Q: What does r2SCAN give for Mn2CoSi3 (Cmmm) (+1.5% uniaxial strain along [100]) (remark: doubtful)?
A: The strain energy is 2.402 meV/atom.

Q: What does MACE-MPA-0 (machine-learned potential) give for neptunium disilicide (NpSi2) (C2/c) (+1.2% uniaxial strain along [010])?
A: The strain energy is 1.462 meV/atom and the σ_uniaxial (tensile > 0) is 2.102 GPa.

Task: estimate the EAM (force field) result for Ta7Ni (Im-3m) (+2.25% biaxial strain in the (110) plane, other dimensions held).
Answer: strain energy 19.72 meV/atom and direction-averaged in-plane stress σip (positive for tension) 7.741 GPa

Task: estimate the PET-OMat-S (machine-learned potential) result for RhCo7 (P-6m2) (+2.4% biaxial strain in the (11-20) plane, other dimensions held).
Answer: strain energy 16.05 meV/atom and direction-averaged in-plane stress σip (positive for tension) 9.185 GPa